- beta-Ga<sub>2</sub>O<sub>3</sub> [No. 12], Al<sub>Ga</sub>-Zn<sub>Ga</sub>, charge 0, spin 1/2, on the Ga site with 4 O at a mean 1.84 Å and the Ga site with 6 O at a mean 2.00 Å, about C1 symmetry, nucleus: Zn with 4 O at 1.89 to 2.03 Å, part of the defect, 2.03 Å from the atom with the most spin: HSE06 hybrid DFT C<sub>Q</sub>(⁶⁷Zn) 27.9 MHz, nuclear quadrupole coupling asymmetry η 0.45, net unpaired spin inside the atomic Voronoi polyhedron 0.003 electrons, PAW-sphere s spin population of the atom -0.003 electrons, local p-channel spin population (PAW-sphere projection) -0.005 electrons, atomic d spin population ρ<sub>d</sub> (PAW sphere) 0.011 electrons
- ZnO, Mg<sub>Zn</sub>-Sn<sub>Zn</sub>, charge +1, spin 1/2, about Cs symmetry, nucleus: Zn with 4 O at 1.94 to 2.04 Å, 3.31 Å from the atom with the most spin, mean of 2 alike: DD-PBE0 on HSE06 geometries (remark: probably depends on the cell's size) C<sub>Q</sub>(⁶⁷Zn) 14.0 MHz, net unpaired spin inside the atomic Voronoi polyhedron 0.012 electrons
- AlN, Be<sub>Al</sub>-Zn<sub>Al</sub>, charge +1, spin 3/2, about Cs symmetry, nucleus: Zn with 4 N at 1.91 to 2.17 Å, part of the defect, 5.13 Å from the atom with the most spin: PBEsol on HSE06 geometries (remark: a lower, rearranged state exists; a state with opposed spins is lower; the ground state is unsure; not a gapped ground state in this method) C<sub>Q</sub>(⁶⁷Zn) -37.1 MHz, net unpaired spin inside the atomic Voronoi polyhedron 0.122 electrons
- bixbyite In<sub>2</sub>O<sub>3</sub>, Zn<sub>In</sub>-Zr<sub>In</sub>, charge +1, spin 1/2, on the In site with 6 O at a mean 2.19 Å and the In site with 6 O at a mean 2.19 Å, about C1 symmetry, nucleus: Zn with 5 O at 2.05 to 2.18 Å, part of the defect, 2.67 Å from the atom with the most spin: HSE06 hybrid DFT C<sub>Q</sub>(⁶⁷Zn) -16.3 MHz, nuclear quadrupole coupling asymmetry η 0.35, net unpaired spin inside the atomic Voronoi polyhedron 0.001 electrons, PAW-sphere s spin population of the atom -0.004 electrons, local p-channel spin population (PAW-sphere projection) -0.004 electrons, atomic d spin population ρ<sub>d</sub> (PAW sphere) 0.010 electrons